Al$_{2}$CrO$_{5}$ (No. 15) was studied in r²SCAN+U, where its Al RMS displacement per axis at 0 K equals 0.042 Å, its Cr RMS displacement per axis at 0 K equals 0.035 Å and its O RMS displacement per axis at 0 K equals 0.049 Å.
TiW (No. 65) was studied in DFT-r2SCAN, where its Ti RMS displacement per axis at 0 K equals 0.043 Å and its W RMS displacement per axis at 0 K equals 0.028 Å.
Within r²SCAN+rVV10, Cs$_{2}$CuBr$_{4}$ (No. 62) is found to have a Cs RMS displacement per axis at 0 K of 0.055 Å, a Cu RMS displacement per axis at 0 K of 0.053 Å and a Br RMS displacement per axis at 0 K of 0.062 Å.
Within r²SCAN+U, Ag$_{2}$FeScO$_{4}$ (No. 164) is found to have an Ag RMS displacement per axis at 0 K of 0.043 Å, a Fe RMS displacement per axis at 0 K of 0.041 Å, a Sc RMS displacement per axis at 0 K of 0.041 Å and an O RMS displacement per axis at 0 K of 0.054 Å.
Within DFT-r2SCAN, ScVO$_{4}$ (No. 63) is found to have a Sc RMS displacement per axis at 0 K of 0.044 Å, a V RMS displacement per axis at 0 K of 0.038 Å and an O RMS displacement per axis at 0 K of 0.059 Å.
Within r²SCAN+rVV10, CuMnIn2Te4 (I-42m) is found to have a Cu RMS displacement per axis at 0 K of 0.056 Å, a Mn RMS displacement per axis at 0 K of 0.055 Å, an In RMS displacement per axis at 0 K of 0.048 Å and a Te RMS displacement per axis at 0 K of 0.047 Å.
Ca2PtScO6 (P21/c) was studied in DFT-r2SCAN, where its Ca RMS displacement per axis at 0 K equals 0.049 Å, its Pt RMS displacement per axis at 0 K equals 0.025 Å, its Sc RMS displacement per axis at 0 K equals 0.040 Å and its O RMS displacement per axis at 0 K equals 0.057 Å.
Within DFT-r2SCAN, BaZn$_{2}$Al$_{2}$ (No. 139) is found to have a Ba RMS displacement per axis at 0 K of 0.038 Å, a Zn RMS displacement per axis at 0 K of 0.050 Å and an Al RMS displacement per axis at 0 K of 0.060 Å.
K8TiAs4 (Fd-3m) was studied in r²SCAN+rVV10, where its K RMS displacement per axis at 0 K equals 0.067 Å, its Ti RMS displacement per axis at 0 K equals 0.046 Å and its As RMS displacement per axis at 0 K equals 0.048 Å.
Within r²SCAN+rVV10, BaO (P63/mmc) is found to have a Ba RMS displacement per axis at 0 K of 0.039 Å and an O RMS displacement per axis at 0 K of 0.070 Å.
BaY$_{2}$PdO$_{5}$ (No. 127) was studied in DFT-r2SCAN, where its Ba RMS displacement per axis at 0 K equals 0.037 Å, its Y RMS displacement per axis at 0 K equals 0.035 Å, its Pd RMS displacement per axis at 0 K equals 0.031 Å and its O RMS displacement per axis at 0 K equals 0.060 Å.
Within DFT-r2SCAN, YZr$_{2}$F$_{11}$ (No. 72) is found to have an Y RMS displacement per axis at 0 K of 0.034 Å, a Zr RMS displacement per axis at 0 K of 0.032 Å and a F RMS displacement per axis at 0 K of 0.068 Å.
Within r²SCAN+rVV10, SiSe$_{2}$ (No. 14) is found to have a Si RMS displacement per axis at 0 K of 0.052 Å and a Se RMS displacement per axis at 0 K of 0.050 Å.
AgAl$_{5}$S$_{8}$ (No. 216) was studied in DFT-r2SCAN, where its Ag RMS displacement per axis at 0 K equals 0.044 Å, its Al RMS displacement per axis at 0 K equals 0.053 Å and its S RMS displacement per axis at 0 K equals 0.049 Å.
CrBON (Pmc21) was studied in DFT-r2SCAN, where its Cr RMS displacement per axis at 0 K equals 0.039 Å, its B RMS displacement per axis at 0 K equals 0.051 Å, its O RMS displacement per axis at 0 K equals 0.049 Å and its N RMS displacement per axis at 0 K equals 0.046 Å.
Within DFT-r2SCAN, Ba2InO3Cl (P4/nmm) is found to have a Ba RMS displacement per axis at 0 K of 0.038 Å, an In RMS displacement per axis at 0 K of 0.033 Å, an O RMS displacement per axis at 0 K of 0.067 Å and a Cl RMS displacement per axis at 0 K of 0.059 Å.